DFT results

Compound, Space group, Case, Theory, Result
Ca2CuAlO3S, P4/nmm, (001) surface, r2SCAN, E_surf 1.1 J/m^2
Ti4Sn2O9, "C2, #5", -, r2SCAN, bulk elastic modulus 36 GPa